Calculated properties

We ran r2SCAN+rVV10 on the reaction B-N + H2 → B-H + H-N of one molecule with one B-N bond in amorphous sp²-bonded BN (at one 1.45 Å bond picked as typical, with the attacked B bonded to 3 N, and the leaving N to 3 B at angles of 116° and 130° to the bond, in the product) (remark: the glass is a bond-switching model; the attacked bond doesn't fully break) and found that its Bader charge on B at the site of attack is 2.16 e, its Bader effective charge of the departing N atom is -1.98 e, its Bader charge of the molecule's attacking hydrogen is -0.66 e and its Bader charge q(H) of the transferred atom is 0.47 e.
We ran RPBE//rev-vdW-DF2 on the surface reaction CH₃CCHC(CH₂)O_ads → CH₃CCHC(CH)O_ads + H_ads on single-crystal Mo(321) (remark: not checked against measurements) and found that its reaction energy E_rxn, non-interacting separate adsorbates is -0.09 eV.
When a Ga atom (bonded to 4 O; 3.40 Å from the defect) at an O vacancy (charge +2; the missing O was bonded to 1 In, 1 Ga and 1 Zn; nearest metals In at 1.7 Å, Zn at 2.1 Å, Zn at 3.0 Å, Ga at 3.1 Å and Ga at 3.4 Å) in a-InGaZnO₄ is calculated with r2SCAN (remark: not checked against measurements; a learned potential made the glass; includes a lasting rearrangement of the glass; without the cell's charged background, about 0.2 eV higher per unit of positive charge; with the core hole its sign may differ), the initial-state gallium 1s core-electron binding energy minus its mean value in the film without defects is -0.40 eV and the Ga 1s binding energy shift without final-state effects, relative to the same atom in the absence of the defect is 0.07 eV.
We ran r2SCAN+rVV10 on iridium (111) surface, bare before adsorption, with 15.7 × 10¹⁴ Cl atoms/cm² adsorbed (periodic surface cell, 0.76 nm² in area) (remark: a rebuilt layer, which a real surface needn't reach; from a provisional projection) and found that its mean ICOHP of the intact Ir–Ir back bonds before modification, for surface Ir bonded to 1 Cl of the added atoms is -1.53 eV and its mean ICOHP of remaining iridium–iridium back bonds after the modification at surface Ir attached to 1 added Cl is -1.54 eV.
We ran PBE0-D3(BJ)//ωB97X-D3(BJ) on the gas-phase ion-pair formation e⁻ + ZnCl(NiPr2) → Zn(NiPr2)⁺ + Cl⁻ + e⁻ (remark: not checked against measurements; a ground state's spin is unsure) and found that its 0 K thermochemical threshold energy is 7.92 eV.
When the gas-phase reaction Rh(EtCp)(CO)2 + H2 → RhH(CO)2 + EtCpH is calculated with PBE0-D3(BJ) (remark: not checked against measurements), the enthalpy change of the reaction at 298 K is 174.0 kJ/mol and the entropy of reaction at 298 K and 1 bar is 76 J/(mol K).
We ran PBEsol on r2SCAN geometries on slip by 1/2[110] on (001) in CdTe (space group F-43m) (between atomic planes 1.64 Å apart) (remark: not checked against measurements) and found that its unstable SFE with both in-plane and out-of-plane relaxation is 886 mJ/m².
We ran r2SCAN molecular dynamics on the recoil ejection of SiCl from the surface of Si(100)-(2×1) surface with one OH and one H per dimer (all OH on one side of the dimer row) after substitution of Cl for OH at 3.4 sites/nm² (single trajectory, recoil energy 10.19 eV, whole SiCl group kicked along the outward surface normal, 3 Si–Si bonds to the surface, group's Si atom 1.95 Å below the topmost atom, 1.18 nm² cell, 0 K) and found that its SiCl displacement along the outward normal at t = 9.44 fs is 0.52 Å, its SiCl displacement along the outward normal at t = 19.54 fs is 1.02 Å, its SiCl displacement along the outward normal at t = 32.53 fs is 1.56 Å, its SiCl displacement along the outward normal at t = 47.57 fs is 2.06 Å, its SiCl displacement along the outward normal at t = 65.17 fs is 2.56 Å and its SiCl displacement along the outward normal at t = 84.97 fs is 3.02 Å.